Simulation summary

Task: estimate the the study of doping limits (r2SCAN, against HSE06's band edges) result for monoclinic Au₃SnP₇ in P2₁/m, monoclinic.
Answer: n-type doping limit below the conduction band minimum -0.33 eV, lowest Fermi level attainable by p-type doping, referenced to the VBM -0.68 eV and min(n-type doping limit below CBM, p-type doping limit above VBM) -0.68 eV

Q: What does r2SCAN give for the (11-20) surface of trigonal Ti₉O₂N₄ in P-3c1, trigonal?
A: The specific surface energy is 2.60 J m-2.